Calculated properties

r²SCAN+rVV10 run on CdSn2As2 [R-3m] finished: principal plasma energy ratio ħω_p,mid/ħω_p,max = 1, α_sol (flat surface) = 40 %, light transmittance τ_v of a layer of thickness 10 nm under daylight illumination = 11 %, plasmonic quality factor −ε_1/ε_2 at 532 nm = 0.00, 532 nm reflectivity = 61 %, polarization contrast in reflectance at 532 nm = 1 points
AMSET without the carriers' screening of phonons (r²SCAN's bands fitted to HSE06's, with spin-orbit coupling) run on zinc-blende BeSe finished: μ_h (AMSET, 600 K) = 44 cm²/Vs, (S²σ)_max for hole doping (AMSET, T = 600 K) = 15.3 μW/(cm K²), p-type Seebeck coefficient S (10¹⁹ cm⁻³, 600 K, AMSET) = 376 μV K⁻¹, peak p-type ZT at 600 K with an assumed lattice thermal conductivity = 0.56, second-best-axis μ_p at 600 K computed with AMSET = 44 cm²/Vs, hole POP scattering rate at 600 K (undoped crystal) = 58.6 per ps
DFT-r2SCAN run on Ni2HfSb [P63/mmc] finished: formation enthalpy = -0.54 eV atom⁻¹
DFT-HSE06 run on CuV2O6 [P-1] finished: Λ at κ_cum/κ_L = 0.5 (HSE06 phonon BTE, 300 K) = 4.8 nm, relative contribution of four-phonon processes to the scattering of heat-carrying modes at 300 K, from the Boltzmann transport equation with HSE06 = 22.6 %, κ_L enhancement of the isotopically pure crystal over natural abundance at 300 K in HSE06 = 0.2 %
DFT-r2SCAN run on GeSiO4 [P3121] finished: volumetric mass density = 3.50 g/cm^3, formation energy ΔE_cp relative to the most competing phases = 41 meV atom⁻¹, atomization energy per atom = 5.70 eV atom⁻¹
linear response in r²SCAN run on CaHfPt2 [P4/mmm] finished: λ_ep = 0.36
DFT-HSE06 run on MgBeSn2P4 [I-4] finished: calculated smallest valence-to-conduction band separation at the same k-point = 1.94 eV
DFT-r2SCAN run on YCu6O8I [Fm-3m] finished: modulus of rigidity (G) = 57 GPa, Young modulus = 153 GPa
DFT-r2SCAN run on K2NaAlP2 [Ibam], (010) surface finished: surface energy = 0.19 J m⁻²
DFT-HSE06 run on BaReN3 [C2/c] finished: calculated band gap = 2.78 eV
r²SCAN+rVV10 run on Mg4TeSe2S [R-3m] finished: cell volume per atom = 20.9 Å³/atom
DFT-HSE06 run on Cu2MgSiSe4 [Pmn21] finished: BTE-calculated a-axis lattice thermal conductivity κ_L at T = 300 K at the HSE06 level = 3.57 W m⁻¹ K⁻¹, BTE-calculated LTC along the b axis at 300 K using HSE06 = 2.80 W m⁻¹ K⁻¹, c-axis lattice thermal conductivity at 300 K from the Boltzmann transport equation with HSE06 = 3.45 W m⁻¹ K⁻¹, Λ at κ_cum/κ_L = 0.5 (HSE06 phonon BTE, 300 K) = 124.1 nm, directionally averaged lattice thermal conductivity κ_L of the isotopically pure crystal at 300 K from the HSE06 phonon BTE = 3.34 W m⁻¹ K⁻¹, relative contribution of four-phonon processes to the scattering of heat-carrying modes at 300 K, from the Boltzmann transport equation with HSE06 = 14.9 %
DFT-r2SCAN run on Zr6N [P-31m], (20-21) surface finished: electron work function = 3.20 eV
r²SCAN+rVV10 run on zircon-type PrVO4 finished: modulus of rigidity (G) = 39 GPa, Young modulus = 108 GPa
r²SCAN+U+rVV10 run on Ba2FeO3Br [P4/nmm] finished: largest atom-resolved magnetic moment = 3.75 μ_B, saturation magnetization = 0.00 T, energetic preference for ferromagnetism over the lowest-lying alternative ordering = -148 meV per magnetic atom
DFT-r2SCAN run on Sr3Nb2O8 [R-3m], (10-11) face finished: surface energy = 0.63 J m⁻²